Within HSE06, a complex of boron on the nitrogen site and a vacancy on the nitrogen sublattice in h-boron nitride [P63/mmc] (at the measured lattice, charge 0, spin 1/2, about Cs symmetry, nucleus: B with 1 N at 1.49 Å and 1 B at 1.63 Å, 1.63 Å from the atom with the most spin) (remark: in a test radical the isotropic part was over 25% off the all-electron value) is found to have an isotropic ¹¹B hyperfine coupling a of 11.5 MHz and an axial ¹¹B hyperfine coupling b (A∥ = a + 2b) of 12.3 MHz.